Calculated properties

1. amorphous InGaZnO<sub>4</sub>, In atom (with a share of the trapped electrons; neighbours O at 2.19, 2.45 and 2.45 Å; nearest metal Ga at 2.81 Å; 2.55 Å from the defect) at an O vacancy holding one H (charge -1; as H on metal; the missing O was bonded to 1 Ga and 2 Zn; nearest metals Ga at 1.8 Å, Zn at 2.1 Å, In at 2.5 Å, Zn at 3.0 Å and Zn at 3.4 Å): r2SCAN (remark: not checked against measurements; a learned potential made the glass; metals trap two of the electrons, and in HSE06 such forms are almost never as stable as charge +1; includes a lasting rearrangement of the glass; without the cell's charged background, about 0.2 eV higher per unit of positive charge; with the core hole its sign may differ) initial-state In 1s core-level binding energy shift relative to the In average in the defect-free film 0.85 eV, In 1s BE shift (initial state only, same atom, defective minus pristine) 0.38 eV